Calculated properties

| crystal | symmetry | case | theory | result |
|---|---|---|---|---|
| Al$_2$BaSi$_2$ | I4/mmm, No. 139 | (101) slab, top layer a half-occupied layer of Ba, then Al | DFT (r2SCAN) | outward relaxation of surface Ba atoms relative to the slab center -0.34 Å |
| Mn$_3$NiCu$_2$O$_8$ | R$\bar{3}$m, No. 166 | (10$\bar{1}$1) slab, top layer a half-occupied layer of Mn, then Cu | DFT (r2SCAN) | outward relaxation of surface Mn atoms relative to the slab center -0.09 Å |
| Ca3InP3 | Pnma | (001) surface, ending in Ca over Ca and P | DFT (r2SCAN) | outward relaxation of surface Ca atoms relative to the slab center -0.32 Å |
| IrGd$_3$ | Pnma, No. 62 | (001) slab, top layer Ir, then Gd | DFT (r2SCAN) | outward relaxation of surface Ir atoms relative to the slab center -1.07 Å |
| Ga$_2$Pt$_2$YLa | P$\bar{3}$m1, No. 164 | (01$\bar{1}$2) slab, top layer Pt, then Ga | DFT (r2SCAN) | outward relaxation of surface Pt atoms relative to the slab center -0.84 Å |
| TiCoO$_3$ | R$\bar{3}$, No. 148 | (10$\bar{1}$4) slab, top layer O, then 2 O | r2SCAN+U | outward relaxation of surface O atoms relative to the slab center -0.06 Å |
| AuBaAs | P6$_3$/mmc, No. 194 | (0001) slab, top layer a half-occupied layer of Ba, then AuAs | r2SCAN+rVV10 | outward relaxation of surface Ba atoms relative to the slab center -0.37 Å |
| IrPtSr$_2$O$_6$ | C2/m, No. 12 | (31$\bar{1}$) slab, top layer O, then O, O and Sr | DFT (r2SCAN) | outward relaxation of surface O atoms relative to the slab center -0.10 Å |
| NdNi2As2 (001) | I4/mmm, No. 139 | terminated by half a layer of Nd, with As beneath | DFT (r2SCAN) | outward relaxation of surface Nd atoms relative to the slab center -0.40 Å |
| PtB | R$\bar{3}$m, No. 166 | (10$\bar{1}$1) slab, top layer Pt, then B | DFT (r2SCAN) | outward relaxation of surface Pt atoms relative to the slab center -0.26 Å |
| CaPd2As2 | I4/mmm | (103) surface, ending in Pd over As | DFT (r2SCAN) | outward relaxation of surface Pd atoms relative to the slab center -0.47 Å |
| beta-RuP$_4$ | P$\bar{1}$, No. 2 | (11$\bar{2}$) slab, top layer P, then P, 2 P, P, P and 3 Ru | DFT (r2SCAN) | outward relaxation of surface P atoms relative to the slab center -0.07 Å |
| MgInBr3 | Pnma | (101) surface, ending in Br over In | r2SCAN+rVV10 | outward relaxation of surface Br atoms relative to the slab center -0.12 Å |
| BaNbF7 (10-1) | P21/m, No. 11 | F-terminated, with 2 F beneath | DFT (r2SCAN) | outward relaxation of surface F atoms relative to the slab center -0.12 Å |
| apatite-type Sr$_{10}$P$_6$O$_{24}$S | - | (0001) slab, top layer Sr, then 3 O | DFT (r2SCAN) | outward relaxation of surface Sr atoms relative to the slab center -0.15 Å |
| ZnBe2Te3 | Cc | (010) surface, ending in ZnBeTe over Te | DFT (r2SCAN) | outward relaxation of surface Zn atoms relative to the slab center -0.50 Å; outward relaxation of surface Be atoms relative to the slab center -0.53 Å; outward relaxation of surface Te atoms relative to the slab center 0.12 Å |
| Al$_2$Sr$_3$As$_4$ | C2/c, No. 15 | (110) slab, top layer AlAs, then Sr | r2SCAN+rVV10 | outward relaxation of surface Al atoms relative to the slab center -0.45 Å; outward relaxation of surface As atoms relative to the slab center 0.19 Å |
| Mg3Cu2Zn2P4 | P-3m1 | (10-11) surface, ending in Mg over Cu, P and P | DFT (r2SCAN) | outward relaxation of surface Mg atoms relative to the slab center -0.76 Å |
| LaSeCl | Pnma | (001) surface, ending in Cl over La | r2SCAN+rVV10 | outward relaxation of surface Cl atoms relative to the slab center 0.14 Å |
| CoPu$_3$ | Cmcm, No. 63 | (010) slab, top layer Pu, then 2 Pu | DFT (r2SCAN) | outward relaxation of surface Pu atoms relative to the slab center -0.16 Å |
| rock-salt ZrN | Fm$\bar{3}$m, No. 225 | (100) slab, top layer ZrN, then ZrN | DFT (r2SCAN) | outward relaxation of surface Zr atoms relative to the slab center -0.12 Å; outward relaxation of surface N atoms relative to the slab center 0.05 Å |
| HgSnS | P21/m | (10-1) surface, ending in Sn over S | r2SCAN+rVV10 | outward relaxation of surface Sn atoms relative to the slab center 0.09 Å |
| MoK$_2$O$_3$S | C2/m, No. 12 | (100) slab, top layer K, then O | DFT (r2SCAN) | outward relaxation of surface K atoms relative to the slab center -0.22 Å |
| RhRu$_2$LaB$_2$ | Cmmm, No. 65 | (001) slab, top layer a half-occupied layer of LaB$_2$, then Ru$_2$Rh | DFT (r2SCAN) | outward relaxation of surface B atoms relative to the slab center -0.35 Å; outward relaxation of surface La atoms relative to the slab center 0.15 Å |